Calculated properties

At the ωB97M-V/SMD//B3LYP-D4 level, the Ga-O bond-breaking step in the aqueous HCl etching of In, Ga, Zn or Sn oxide (e.g. IGZO or ITO, modeled by the Ga(OH)2(H2O)-OIn(OH)2(H2O) cluster) (reactants plus 3 explicit H2O, preformed etchant complex conc. 1 M, incoming group attaches to the metal first) (remark: this method missed its lab check; the change with temperature is unreliable; the metal has fewer neighbors than in many solids, so may react far more easily than its film; the metal may hold too few waters; ωB97M-V's barriers on metals are below measured ones; forms with a further bridge, which can be much lower, were left out) shows a Gibbs energy barrier at 80 °C (largest rise from the reactants or any minimum reached first) of 29.7 kJ/mol and a log10 of the Eyring rate per bond in s⁻¹ (80 °C, 1 mol/L of preassociated etchant) of 8.5. At the harmonic transition-state theory on RPBE//rev-vdW-DF2 level, the reaction AlH3(N(CH3)3)* → AlH3* + N(CH3)3* on Al-terminated RuAl(100) precovered with 2.5 acac per nm² (1.61 nm² cell, acac: acetylacetonate) (remark: the barrier may be too high, as the path starts above the reactants' lowest state; may be too fast, as any rise to the separated fragments isn't counted) shows a log10 of the reaction probability per collision from the gas (300 °C, if the layer doesn't block it) of -12.4. According to HSE06 + one-dimensional multiphonon theory, a vanadium atom occupying a titanium lattice site in anatase TiO2 (I41/amd, #141) (total spin moment of 1 μB in the 0 charge state and 2 μB in the -1 charge state) (remark: such values missed their lab check badly, and real capture can be far faster) has a direct multiphonon capture cross-section at 300 K (electron capture at charge 0) of 2.1e-14 cm², a direct multiphonon capture cross-section at 150 K (electron capture at charge 0) of 3.1e-14 cm², a direct multiphonon capture cross-section at 450 K (electron capture at charge 0) of 1.7e-14 cm², a direct multiphonon capture coefficient at 300 K (electron capture at charge 0) of 2.7e-07 cm³/s and an activation energy of the capture cross-section near 300 K (electron capture at charge 0) of -0.01 eV. According to HSE06 hybrid DFT, interstitial O near the interface of amorphous ZrO2 on amorphous Al2O3 (0.9 Å into the amorphous Al2O3 from interface 1, bonded to 2 Al + 1 Zr at charge +2, bonded to 3 Al at charge -2) (remark: one site in one model; a metastable level; the defect moves or rebonds away from this site; its depth differs with its charge; this method missed its lab check) has a transition level above valence band of amorphous ZrO2 (0/-1) of 3.12 eV, a transition level below conduction band of amorphous ZrO2 (0/-1) of 1.94 eV, a transition level above valence band of amorphous Al2O3 (0/-1) of 3.14 eV and a transition level below conduction band of amorphous Al2O3 (0/-1) of 2.30 eV. According to DD-r2SCAN, an oxygen–hydrogen defect pair (O_{N}–H_{i}) in beta-Si3N4 (N site in a shell of 3 Si, mean radius 1.74 Å, charge states -1 and -2 with net moments of 1 μB and 0 μB respectively, the -1 state being metastable) (remark: one charge is never the lowest (negative U); it has rearranged away from the named sites; the pair isn't bound at some charges; such values missed their lab check) has a vertical emission energy if radiative (electron capture at charge -1) of 0.22 eV, a vertical photoionization energy (electron release from charge -2) of 4.27 eV, a vertical emission energy if radiative (hole capture at charge -2) of 2.68 eV and a vertical photoionization energy (hole release from charge -1) of 6.73 eV. According to HSE06 at r2SCAN's lattice, a gallium–sulfur defect pair (Ga_{Si}–S_{O}) in α-quartz SiO2 (P3221, #154) (defect charge +1, C1 point symmetry) has a bond length S-O (at the defect) of 1.634 Å. According to rev-vdW-DF2 + harmonic transition-state theory, inward diffusion of P at the Ru(10-11) surface (1.5 P atoms/nm², from its most stable site on the surface to that 2.15 to 4.3 Å deep) (remark: not checked against measurements; the saddle leads to a state with a displaced host atom) has a log10 of the rate constant in s⁻¹ (200 °C) of -50.5, a log10 of the rate constant in s⁻¹ (300 °C) of -39.5 and a log10 of the rate constant in s⁻¹ (400 °C) of -31.8. At the PBEsol ΔSCF on r2SCAN+rVV10 geometries level, a C atom (bonded to 3 H and C; the higher in binding energy of 2 such) of intact adsorbed iPrOH on amorphous HfO2 with 6.7 OH per nm² (coverage 0.84 per nm²) (remark: not checked against measurements; one small patch, and a learned potential made the glass) shows a core-level C 1s binding-energy shift (relative to C bonded to 3 H and C in gaseous iPrOH, 1.52 Å from its heavy neighbour) of -0.96 eV. According to r2SCAN on r2SCAN+rVV10 geometries, a surface O atom (bonded to 2 La, and to C of the adsorbate; 1.2 Å above the adsorbate-free surface's top heavy atom) beside reacted hexafluorobutadiene (split into 3 × F (on La) and C4F3 (on La and O)) on clean h-La2O3(0001) surface (at a coverage of 0.83/nm²) (remark: other products may be lower; a little less sure, as it converged slowly) has a Bader charge of O (with the core hole, counting its charge) of -0.75 e. According to r2SCAN on r2SCAN+rVV10 geometries, a substrate-free ZrO2 film 6 cation layers thick, cut parallel to the (101) plane of the tetragonal P42/nmc crystal (indexed with a = 3.6 Å, b = 3.6 Å, c = 5.2 Å, no adsorbates, In-doped in the first cation layer, 2 In on Zr sites and 1 O vacancy per 45 Å² cell) (remark: not checked against measurements) has a solution energy (taking up bixbyite In2O3 and giving off monoclinic ZrO2) of 0.095 eV per In and a change on doping in the vacuum-level step (face near the dopants minus far face) of -0.09 eV. At the harmonic transition-state theory on r2SCAN+rVV10//rev-vdW-DF2 level, dissociation of adsorbed Si2H6 into adsorbed SiH3SiH2 and adsorbed H on Ni-terminated δ-Ni2Si(100), axes ordered b < a < c, at a CH2CHCH2 precoverage of 2.9 nm⁻² (in-plane cell area 1.05 nm²) (remark: the same calculation in rev-vdW-DF2 missed its lab check on clean surfaces' barriers; the layer rearranges into a higher form than its reference, and a lower one may exist; it may split as it lands) shows a log10 of the forward rate constant in s⁻¹ (200 °C) of 13.0, a log10 of the forward rate constant in s⁻¹ (300 °C) of 13.0 and a log10 of the forward rate constant in s⁻¹ (400 °C) of 13.0. At the LAK on r2SCAN geometries level, an In atom (bonded to 6 O; 3.45 Å from the defect) at an O vacancy holding two H (charge 0; as two H on metals; the missing O was bonded to 1 In and 2 Ga; nearest metals Ga at 2.1 Å, In at 2.1 Å, Ga at 2.4 Å, Ga at 3.2 Å and In at 3.7 Å) in amorphous InGaZnO_x (In/Ga/Zn molar ratio 3/2/1) (remark: such values missed their lab check, which had only other elements; a learned potential made the glass) shows a quadrupole coupling C_Q of ¹¹⁵In of 297 MHz. According to DD-PBE0 on HSE06 geometries, a hafnium–silicon defect pair (Hf_{Al}–Si_{Al}) in sapphire (Al2O3) (charge +1, spin 1/2, about C3 symmetry, nucleus: Hf with 6 O at 2.04 to 2.07 Å, part of the defect, 2.7 Å from the atom with the most spin) (remark: this charge is never the stable one; the isotropic part lacks core polarization) has an isotropic ¹⁷⁷Hf hyperfine coupling a of -0.18 MHz and an axial ¹⁷⁷Hf hyperfine coupling b (A∥ = a + 2b) of 4.15 MHz. According to LAK on r2SCAN geometries, an O atom (bonded to 2 Ga and 1 Zn; 3.77 Å from the defect) at an O vacancy (charge 0; the missing O was bonded to 1 Ga and 3 Zn; nearest metals Zn at 1.4 Å, Ga at 1.6 Å, Zn at 2.4 Å, Zn at 2.6 Å and Zn at 3.3 Å) in amorphous InGaZnO_x (In/Ga/Zn molar ratio 1/3/6) (remark: such values missed their lab check; a learned potential made the glass; includes a lasting rearrangement of the glass) has a quadrupole coupling C_Q of ¹⁷O of 4.57 MHz. According to r2SCAN ΔSCF on r2SCAN+rVV10 geometries, an N atom (in CH3N; bonded to C, and to 3 Rh of the surface) of the adsorbed product of the step NMe2* → NMe* + CH3* (earlier: NMe2 is adsorbed alone) on clean Rh(111) surface (at a coverage of 1.01/nm²) (remark: not checked against measurements; the product may have lower forms) has a core-level N 1s binding-energy shift (relative to N bonded to H and 2 C in gaseous HNMe2, after adding the adsorbate-free surface's work function) of -1.74 eV, an initial-state part of the N 1s shift (relative to N bonded to H and 2 C in gaseous HNMe2, after adding the adsorbate-free surface's work function) of 3.12 eV and a final-state (screening) part of the N 1s shift (relative to N bonded to H and 2 C in gaseous HNMe2, after adding the adsorbate-free surface's work function) of -4.86 eV. At the DD-PBE0 on HSE06 geometries level, a tantalum atom occupying a gallium lattice site in 3C-GaP (charge 0, spin 1, about Td symmetry, nucleus: P with 3 Ga at 2.37 Å and 1 Ta at 2.42 Å, 2.42 Å from the atom with the most spin, mean of 4 alike) (remark: the isotropic part lacks core polarization) shows an isotropic ³¹P hyperfine coupling a of -45.9 MHz and an axial ³¹P hyperfine coupling b (A∥ = a + 2b) of -1.53 MHz. According to HISS, an O-vacancy defect close to the Al2O3 (amorphous)/ZnO(11-20) heterointerface (Al2O3 (amorphous), 5.3 Å in from interface 2, site with aluminum coordination 3, μe at the ZnO valence band top, energy referred to O2 molecules) (remark: one site in one model; not checked against measurements) has a formation energy (charge +1) of 3.60 eV and a formation energy (charge 0) of 6.70 eV. At the HSE06 hybrid DFT level, an indium–hydrogen defect pair (In_{Ga}–H_{i}) in wurtzite GaN (spin magnetic moments of 1 and 0 μB in charge states 0 and -1, respectively, metastable in charge state 0) (remark: one charge is never the lowest (negative U); the pair isn't bound at some charges; such values missed their lab check) shows an emission width at 0 K (hole capture at charge -1) of 0.42 eV. At the rev-vdW-DF2 level, an ordered monolayer of the phosphonic acid C6H6F9O3P (R-PO(OH)2 → RPO3H* + ½ H2, R = 1H,1H,2H,2H-perfluorohexyl) on bare Cu(100) surface (coverage 2.25 molecules nm⁻², 1 per surface cell) (remark: not checked against measurements) shows a reaction energy per molecule (from the uncoated surface and the gas, negative if favourable) of -1.82 eV, a reaction energy per area (from the uncoated surface and the gas, negative if favourable) of -4.1 eV/nm² and a work function of the uncoated surface of 4.81 eV. According to LC-ωPBE-D3(BJ)/SMD//B3LYP-D4, the aqueous cleavage of the Ge-O bond of Ge(SiH3)3-OH (a cluster model of SiGe) by F⁻ (3 further explicit waters, etchant at 1 mol/L, associative path) (remark: this method missed its lab check) has a Gibbs energy of the reactant complex relative to the separated reactants (25 °C) of 28.8 kJ/mol, a Gibbs energy of the first intermediate relative to the separated reactants (adduct, 25 °C) of 39.7 kJ/mol, a Gibbs energy of the second intermediate relative to the separated reactants (adduct, 25 °C) of 79.0 kJ/mol and a Gibbs energy of the product complex relative to the separated reactants (25 °C) of 88.1 kJ/mol. According to r2SCAN+rVV10//rev-vdW-DF2, the reaction Co(CH2CHCH2)(CO)3(g) + 1/2 H2(g) → Co(s) + CH3CHCH2(g) + 3 CO(g) (remark: this method missed its lab check, putting depositions too far uphill) has an electronic reaction energy of 1.96 eV, a reaction free energy with each gas at 1 bar (200 °C) of 0.04 eV, a reaction free energy with each gas at 1 bar (300 °C) of -0.33 eV and a reaction free energy with each gas at 1 bar (400 °C) of -0.70 eV. At the HSE06 hybrid DFT level, Hf on Al's site next to Mg on Al's site in wurtzite AlN (P63mc) (in its lowest form at each charge) (remark: not checked against measurements) shows a lowest principal value of the elastic dipole (positive if it expands the crystal) (charge 0) of 10.1 eV, a middle principal value of the elastic dipole (positive if it expands the crystal) (charge 0) of 19.0 eV and a highest principal value of the elastic dipole (positive if it expands the crystal) (charge 0) of 20.3 eV. According to HSE06 (partly with r2SCAN force constants) + T-matrix, a molybdenum atom occupying a carbon lattice site in 4H-SiC (4H polytype, C(h) site, neutral, Mo relaxed off-site into an interstitial-vacancy-like configuration) (remark: not checked against measurements; from a small supercell, whose images affect the defect strongly) has a lowest resonant phonon-scattering frequency (sharp or broad, from the scattering phase shifts) of 5.3 THz. At the r2SCAN molecular dynamics level, the Mo recoil in MoS2 (2H, bonded to 6 S, 150-atom periodic cell, 0 K, lattice optimised with r2SCAN+rVV10, four-index PKA direction [-0.32 1 -0.68 -0.47], 16° from the closest bond, path 0.7 Å from the S atom lying 2.3 Å ahead) shows a farthest excursion of the struck atom (after a recoil of 24.8 eV) of 4.43 Å. According to DFT (PBEsol), interstitial N next to a vacancy of Ca in CaSi (Cmcm) (remark: not checked against measurements) has a formation energy relative to that of N's most stable site (extreme Ca-rich limit, where a native defect costs no energy) of 3.12 eV, a formation energy relative to that of N's most stable site (extreme Si-rich limit, where a native defect costs no energy) of 0.57 eV and a formation energy relative to that of N's most stable site (chemical potentials midway between their two extremes) of 1.85 eV. According to HSE06 ΔSCF, an As atom (bonded to 1 Ga at 2.45 Å, 1 Al at 2.66 Å and 1 In at 2.67 Å; 1.6 Å from the defect's centre; 0.7 Å into the In0.5Ga0.5As from the interface) at an As dangling bond (backed by one Al, one Ga and one In) with added F (charge -1; spin moment 1 μB; 0.3 Å into the In0.5Ga0.5As from the interface) in a stack of Al2O3 on As-terminated In0.5Ga0.5As(001) (remark: atoms' shifts narrowly missed their lab check; one small model of the interface; the alloy is an ordered stand-in; the mean of any spin-split line; the passivant doesn't stay bonded at the defect; the defect has rebonded away from its first site) has a core-level As 3d binding-energy shift (relative to the same atom without the defect) of -1.52 eV. At the rev-vdW-DF2 level, Al(CH3)2/NiAl(110) (Al/Ni termination, acac precoverage 2.4 × 10¹⁴ cm⁻²) (1.64 nm² cell, acac: acetylacetonate) shows a shortest bond from adsorbate Al to surface Ni of 2.53 Å, a shortest bond from adsorbate Al to surface Al of 2.92 Å, a Al-C bond length within the adsorbate of 1.99 Å and a longest C-H bond length within the adsorbate of 1.11 Å. According to transition-state theory on rev-vdW-DF2//r2SCAN+rVV10, the reaction Ge2H5* → GeH2* + GeH3* (decomposition of an adsorbed fragment; the group's GeH3 moves to a surface Si atom that is bonded to its site, and its Ge atom bonds to a surface Si atom that is bonded to its site) at neighbouring atoms of two dimers in one row (Si-Ge2H5 and Si-H) on Si(001) 2×1 surface without co-adsorbates (A = 2.36 nm² per surface cell) (remark: r2SCAN+rVV10 missed its lab check on barriers; a state with two lone dangling bonds may have a lower, spin-polarized form; other bonds change too; the reference surface relaxed to a lower form) has a log10 of the rate constant of crossing the barrier in s⁻¹ (400 °C) of 8.9, a log10 of the rate constant of crossing the barrier in s⁻¹ (600 °C) of 9.8, a log10 of the rate constant of crossing the barrier in s⁻¹ (800 °C) of 10.4 and a log10 of the rate constant of crossing the barrier in s⁻¹ (1000 °C) of 10.8. At the DFT-LDA level, polar orthorhombic (Pca21) Hf0.5Zr0.5O2 with N on 3.12% of the anion sites and compensating vacancies on 1.56% of the O sites ((001) film at 0% biaxial strain, one quasi-random Hf16Zr16O61N2 cell, uniform polarization reversal through the tetragonal structure) (remark: not checked against measurements; the tetragonal structure is distorted) shows a switching barrier of 50.7 meV per formula unit, an energy of the reversed state relative to the start, with the dopants left in place of 12.1 meV per formula unit and a spontaneous polarization (half the charge switched along c) of 51.9 μC/cm². At the DD-PBE0 on HSE06 geometries level, a rhodium atom occupying a titanium lattice site in tetragonal SrTiO3 (I4/mcm, #140) (charge 0, spin 1/2, about C1 symmetry, nucleus: Ti with 6 O at 1.87 to 2.04 Å, 3.95 Å from the atom with the most spin) (remark: some of the distortion may be the host's own) shows a net spin on the atom (in its Voronoi cell) of -0.003 electrons. At the transition-state theory on RPBE level, Cr adatom at a close-packed Ni(100) step (remark: the same calculation in r2SCAN+rVV10 missed its lab check on barriers; the prefactor is assumed, and may be tenfold off) shows a rate per path of descending the step by exchange (25 °C) of 1.9 s⁻¹, a rate per path of descending the step by exchange (100 °C) of 540 s⁻¹, a rate per path of descending the step by exchange (250 °C) of 340000 s⁻¹ and a rate per path of descending the step by exchange (400 °C) of 1.2e+07 s⁻¹. At the DFT (PBEsol) level, germanium atoms randomly occupying tungsten lattice sites in W (Im-3m, #229) (defect-to-lattice-site ratio 3.0:100) shows a root-mean-square displacement of the atoms from their lattice sites of 0.01 Å and a largest principal strain against the perfect crystal at equal volume (in any cell, uncertain by up to 2 points) of 0.1 %.